{"compound": "Al2CaAs2O7", "space_group": "R32, rhombohedral", "system": "(0001) surface, terminated by half a layer of Ca over 3 O, from the bulk band edges", "method": "HSE06 hybrid DFT", "ionization energy [eV]": 6.1}
{"compound": "Sr4V3O10", "space_group": "I4/mmm", "system": "(103) surface, ending in VO over SrO", "method": "r2SCAN meta-GGA", "work function [eV]": 2.8}
{"compound": "RuTaAs", "space_group": "F-43m, cubic", "system": "missing Ta atom, under the most favorable growth conditions for the defect", "method": "r²SCAN with HSE06 band edges", "formation energy with Fermi level at valence band top (charge -3) [eV]": 4.89}
{"compound": "C", "space_group": "Fd-3m", "system": "N on C's site next to N on C's site", "method": "HSE06 hybrid DFT", "binding energy (positive if they attract) (Fermi level at the valence band's top) [eV]": -1.68, "binding energy (positive if they attract) (Fermi level at mid-gap) [eV]": 2.40, "binding energy (positive if they attract) (Fermi level at the conduction band's bottom) [eV]": 2.54, "binding energy (positive if they attract) (between neutral defects) [eV]": 3.97}
{"compound": "cementite-type Cr3C", "system": "isolated Mn solute atom", "method": "r2SCAN meta-GGA", "remark": "it replaces Cr; with a chemical potential of 0.0 eV for the replaced atom", "heat of solution from its element [eV]": -0.11}
{"compound": "Sr2IrC", "space_group": "Immm", "method": "r²SCAN+rVV10", "exfoliation energy [meV/Å²]": 47.3, "exfoliation energy [meV/atom]": 183, "layer states at Fermi level [per eV per atom]": 0.76, "layer work function [eV]": 3.02, "layer thickness between outermost nuclei [Å]": 3.47}
{"compound": "ZrS0.75Te2.25", "space_group": "P21/m, monoclinic", "system": "random solid solution", "method": "r²SCAN+rVV10", "mixing energy [meV/atom]": 44.3, "interaction parameter [eV per shared site]": 0.315, "density [g/cm³]": 5.91, "volume above Vegard's law [%]": 3.9}
{"compound": "AlTi2C MAX phase", "system": "dilute B dopant on a C site", "method": "r2SCAN meta-GGA", "heat of solution at saturation [eV]": 0.99, "change of volume [Å³ per solute atom]": 2.4, "strongest binding with a neighbouring vacancy [eV]": 0.10}
{"compound": "PbSe2", "space_group": "C2/m", "system": "(110) surface, ending in Se over Pb, from the bulk band edges", "method": "HSE06 hybrid DFT", "electron affinity [eV]": 4.5}
{"compound": "chalcopyrite CuGaS2", "space_group": "I-42d", "system": "Tm on Cu's site", "method": "r²SCAN with HSE06 band edges", "remark": "further charges may be stable", "zero phonon line (hole capture at charge 0) [eV]": 1.42, "relaxation energy (hole capture at charge 0) [eV]": 0.56, "mean phonon energy (hole capture at charge 0) [meV]": 24, "lower bound on the Huang Rhys factor (hole capture at charge 0)": 23.7, "classical barrier to nonradiative capture (hole capture at charge 0) [eV]": 0.33, "emission peak if radiative (hole capture at charge 0) [eV]": 0.86}
{"compound": "PdTa2S6", "space_group": "C2/m, monoclinic", "system": "interstitial Pd", "method": "r²SCAN+rVV10 with HSE06 band edges", "remark": "further charges may be stable", "transition level above valence band (+2/+1) [eV]": 0.23, "transition level below conduction band (+2/+1) [eV]": 0.07, "transition level above valence band (+1/0) [eV]": 0.29, "transition level below conduction band (+1/0) [eV]": 0.02}
{"compound": "Co21GaHfB6", "space_group": "Fm-3m", "system": "random alloy", "method": "r2SCAN meta-GGA", "mean nearest neighbour distances (Co–Ga) [Å]": 2.38, "mean nearest neighbour distances (Co–Hf) [Å]": 2.48}
{"compound": "SnGaIBr4", "space_group": "C2/m, monoclinic", "method": "r²SCAN+rVV10", "exfoliation energy [meV/Å²]": 5.3, "exfoliation energy [meV/atom]": 33, "exfoliation energy from a better stacking [meV/Å²]": 8.0}
{"compound": "ZnVRhO4", "space_group": "I41/amd, tetragonal", "system": "random solid solution", "method": "HSE06 hybrid DFT", "calculated band gap [eV]": 2.7}
{"compound": "Ir3Si5", "space_group": "P21/c, monoclinic", "system": "(0 1 1) surface, terminated by Si over half a layer of Si, half a layer of Ir4Si2, Ir, half a layer of Si, Si, Si and IrSi, from the bulk band edges", "method": "r2SCAN meta-GGA", "electron affinity [eV]": 4.0}
{"compound": "Hf5S8", "space_group": "R-3m, rhombohedral", "method": "r2SCAN meta-GGA", "formation energy [eV/atom]": -1.8}